| formula | case | functional | cell length a [Å] | cell parameter along the c axis [Å] | average distance from the impurity site to the 6 nearest atoms [Å] | atomic volume change ΔΩ/Ω_0 [%] |
|---|---|---|---|---|---|---|
| epsilon-diindium trisulfide | In-site Ir, 1 in 12 | r2SCAN meta-GGA | 6.555 | 17.54 | 2.407 | -2.466 |